Simulation summary

ZrSSe-over-PtSe2 heterostructure (Se-Zr-S upward) with a top-layer displacement of 7/12 along the long cell diagonal relative to AbC CbA stacking, sites lettered from the bottom, anions in capitals, strained to a common lattice, AbC AcB is at 1/3 / r2SCAN+rVV10 (remark: not checked against measurements) / energy measured from that of the AbC AcB stacking sequence -4.48 meV per unit cell / interlayer spacing d (between the facing atomic planes) 3.151 Å / out-of-plane potential difference (top minus bottom, in vacuum) 21.2 mV
bilayer of SnSSe (Se-Sn-S from the bottom) on SnSSe (S-Sn-Se from the bottom) midway between AbC AcB and AbC BaC stacking, sites lettered from the bottom, anions in capitals / optB86b-vdW (remark: not checked against measurements; sensitive to the choice of valence shells) / energy measured from that of the AbC AcB stacking sequence 21.02 meV per unit cell / interlayer spacing d (between the facing atomic planes) 3.158 Å
SnSSe-over-HfSe2 heterostructure (S-Sn-Se upward) with a top-layer displacement of 1/6 along the long cell diagonal relative to AbC CbA stacking, sites lettered from the bottom, anions in capitals, strained to a common lattice, AbC AcB is at 1/3 / r2SCAN+rVV10 (remark: not checked against measurements) / energy measured from that of the AbC AcB stacking sequence 49.82 meV per unit cell / interlayer spacing d (between the facing atomic planes) 3.464 Å / out-of-plane potential difference (top minus bottom, in vacuum) 337.1 mV
bilayer of BiTeBr (Te-Bi-Br from the bottom) in AbC CbA stacking, sites lettered from the bottom, anions in capitals / optB86b-vdW (remark: not checked against measurements; sensitive to the choice of valence shells) / energy measured from that of the AbC AcB stacking sequence 88.79 meV per unit cell / interlayer spacing d (between the facing atomic planes) 3.846 Å
AbC CbA-stacked antiparallel heterobilayer of CdCl2 (top) and ZrSe2 (bottom), sites lettered from the bottom, anions in capitals, strained to a common lattice / HSE06-D3(BJ) on r2SCAN+rVV10 geometries (remark: not checked against measurements; sensitive to the layer spacing, which this method didn't relax) / energy measured from that of the AbC AcB stacking sequence 92.33 meV per unit cell
2L MgCl2 (antiparallel, AbC CbA), sites lettered from the bottom, anions in capitals / rev-vdW-DF2 (remark: not checked against measurements) / energy measured from that of the AbC AcB stacking sequence 44.67 meV per unit cell / interlayer spacing d (between the facing atomic planes) 3.618 Å
PtSSe stacked AbC BaC on a PtSe2 layer, its S side down and Se side up (S-Pt-Se), sites lettered from the bottom, anions in capitals, strained to a common lattice / rev-vdW-DF2 (remark: not checked against measurements; sensitive to the choice of valence shells) / energy measured from that of the AbC AcB stacking sequence -13.44 meV per unit cell / interlayer spacing d (between the facing atomic planes) 2.717 Å
an antiparallel bilayer of CdCl2 midway between AbC AcB and AbC BaC stacking, sites lettered from the bottom, anions in capitals / rev-vdW-DF2 (remark: not checked against measurements) / energy measured from that of the AbC AcB stacking sequence 13.04 meV per unit cell / interlayer spacing d (between the facing atomic planes) 3.081 Å